Calculated properties

formula; space group; system; theory; remark; calculated band gap E_g [eV]
CrAs₂; Pnn2, #34; pressurized to 10 GPa; MN12-SX; doubtful: the gap is so narrow that the bands may be crossed or inverted; 0.08
Pd₉AgBi₂; P4/mmm, #123; pressurized to 8 GPa; vdW-DF-C09; -; 0.00
LuAlB₂O₆; R-3, #148; -; PBEsol+SOC; -; 5.66
CuScSeTe; R3m; -; r2SCAN+rVV10; -; 0.17